First-principles data

wurtzite CdSe (P63mc), Ru on Cd's site by r²SCAN+rVV10 (remark: this charge state isn't settled) → nearest-neighbour Ru–Se distance, charge state 0 2.54 Å, displacement of Ru from the lattice site in charge state 0 0.02 Å
Ru_Pt in free-standing monolayer 1T-PtSe2 by HSE06 (remark: such sites, shapes and spins missed their lab check) → nearest-neighbour Ru–Se distance in charge state +1 2.38 Å, atomic charge of Ru by Bader partitioning, total charge +1 0.54 e, total spin moment, charge state 0 2 Bohr magnetons, nearest-neighbour Ru–Se distance in charge state 0 2.45 Å, atomic charge of Ru by Bader partitioning, total charge 0 0.69 e, total spin moment, charge state -1 1 Bohr magnetons
cristobalite-like GeSe2 (I-42d, tetragonal), ruthenium interstitial (Ru_{i}) by HSE06 (remark: this charge state isn't settled) → nearest-neighbour Ru–Se distance, charge state +2 2.47 Å, nearest-neighbour Ru–Ge distance, charge state 0 2.32 Å, nearest-neighbour Ru–Ge distance, charge state -2 2.35 Å, nearest-neighbour Ru–Ge distance, charge state -3 2.35 Å, nearest-neighbour Ru–Ge distance, charge state -4 2.31 Å
monoclinic As2Se3 (P2_1/c, monoclinic), ruthenium interstitial (Ru_{i}) by HSE06 → nearest-neighbour Ru–Se distance, charge state +2 2.50 Å, nearest-neighbour Ru–Se distance, charge state +1 2.48 Å, nearest-neighbour Ru–Se distance, charge state 0 2.34 Å, nearest-neighbour Ru–As distance, charge state -2 2.32 Å
orthorhombic GeSe, ruthenium replacing germanium (Ru_{Ge}) by HSE06 → nearest-neighbour Ru–Se distance, charge state 0 2.50 Å, displacement of Ru from the lattice site in charge state 0 1.02 Å, nearest-neighbour Ru–Ge distance, charge state -1 2.46 Å, displacement of Ru from the lattice site in charge state -1 1.03 Å, nearest-neighbour Ru–Ge distance, charge state -2 2.40 Å, displacement of Ru from the lattice site in charge state -2 1.05 Å